First-principles data

NiIr2 [P-3m1] | r²SCAN + spin-orbit coupling | m_L(Ir) with spins along the c direction 0.010 Bohr magnetons | orbital moment μ_L of Ni for spins parallel to the a axis 0.020 Bohr magnetons | orbital moment μ_L of Ir for spins parallel to the a axis 0.016 Bohr magnetons
K2NiCrSe4 [Fddd] | r²SCAN + spin-orbit coupling | orbital magnetic moment of chromium with spins along the b axis 0.022 Bohr magnetons | orbital magnetic moment of selenium with spins along the b axis 0.010 Bohr magnetons | m_L(Cr) with spins along the c direction 0.025 Bohr magnetons | m_L(Se) with spins along the c direction 0.010 Bohr magnetons
FeCu4Au5 [P4/mmm] | r²SCAN + spin-orbit coupling | m_L(Fe) with spins along the c direction 0.056 Bohr magnetons | orbital moment μ_L of Fe for spins parallel to the a axis 0.005 Bohr magnetons
MnFe7 [I4/mmm] | r²SCAN + spin-orbit coupling | m_L(Mn) with spins along the c direction -0.003 Bohr magnetons | orbital moment μ_L of Mn for spins parallel to the a axis -0.002 Bohr magnetons